bare α-Al2O3(0001), ordered monolayer of the thiol C11H25NS (R-SH → RS* + H*, R = 11-aminoundecyl, H* on a surface anion) by BEEF-vdW on rev-vdW-DF2 geometries (remark: this kind of calculation missed its lab check) -> most stable coverage by energy per molecule (among 2.56, 3.41 and 5.11) 3.41 molecules/nm²
bare W(110), ordered monolayer of the thiol C6H5F9S (R-SH → RS* + ½ H2, R = 1H,1H,2H,2H-perfluorohexyl) by optB88-vdW on rev-vdW-DF2 geometries (remark: this kind of calculation missed its lab check) -> most stable coverage by energy per molecule (among 2.36, 2.83 and 3.54) 2.36 molecules/nm²
H-passivated Si(111) surface with one H per top-layer Si, ordered monolayer of the alkene C12H7F17 (Si-H* + R-CH=CH2 → Si-CH2CH2R*, R = 1H,1H,2H,2H-perfluorodecyl) by rev-vdW-DF2 (remark: this kind of calculation missed its lab check) -> most stable coverage by energy per molecule (among 2.23, 2.61 and 3.13) 3.13 molecules/nm²
bare Cu(111), ordered monolayer of the carboxylic acid C3H6O2 (R-COOH → RCOO* + ½ H2, R = ethyl) by optB88-vdW on rev-vdW-DF2 geometries (remark: this kind of calculation missed its lab check) -> most stable coverage by energy per molecule (among 3.64, 4.55 and 5.21) 4.55 molecules/nm²
bare Mo(110), ordered monolayer of the thiol C11H24OS (R-SH → RS* + ½ H2, R = 11-hydroxyundecyl) by BEEF-vdW on rev-vdW-DF2 geometries (remark: this kind of calculation missed its lab check) -> most stable coverage by energy per molecule (among 3.58, 4.09 and 4.77) 3.58 molecules/nm²
α-quartz SiO₂(0001) surface with a geminal silanol density of 9.7 nm⁻², ordered monolayer of the aminosilane C14H16F17NSi (O-H* + R-SiMe2(NMe2) → O-SiMe2R* + HNMe2, R = 1H,1H,2H,2H-perfluorodecyl) by BEEF-vdW on rev-vdW-DF2 geometries (remark: this kind of calculation missed its lab check) -> most stable coverage by energy per molecule (among 1.95, 2.44 and 3.25) 1.95 molecules/nm²
bare monoclinic HfO2(001), ordered monolayer of the phosphonic acid C11H25O4P (R-PO(OH)2 → RPO3H* + H*, R = 11-hydroxyundecyl, H* on a surface anion) by r²SCAN+rVV10 on rev-vdW-DF2 geometries (remark: this kind of calculation missed its lab check; at one density or more, includes a rearrangement of the surface; at one density or more, protons moved, so the layer isn't quite the equation's product) -> packing density with the lower energy per molecule (2.53 vs. 3.79) 2.53 molecules/nm²
Ru(0001) (clean surface), ordered monolayer of the carboxylic acid C12H24O3 (R-COOH → RCOO* + ½ H2, R = 11-hydroxyundecyl) by rev-vdW-DF2 (remark: this kind of calculation missed its lab check) -> most stable coverage by energy per molecule (among 3.97, 4.54 and 5.29) 4.54 molecules/nm²